Simulation summary

## zinc-blende CdTe (F-43m), Ag on Cd's site next to Na on Cd's site, charge 0, Cs symmetry, local vibrational mode: the highest of 4 found about its light atoms
HSE06 at r2SCAN's lattice results
remark: may lie within the host's longitudinal optical band
harmonic frequency calculated in the 64-atom host supercell with one k-point: 168 cm⁻¹

## wurtzite GaN (P63mc), Fe on Ga's site next to Li on Ga's site, charge +1, spin 3, about Cs symmetry, nucleus: Ga with 4 N at 1.93 to 1.96 Å, 3.2 Å from the atom with the most spin, mean of 2 alike, the lower in isotropic coupling's size of 2 such
r2SCAN on HSE06 geometries results
remark: may be spin-contaminated
⁶⁹Ga quadrupole coupling constant: 11.7 MHz
atomic spin population (Voronoi partitioning): 0.005 electrons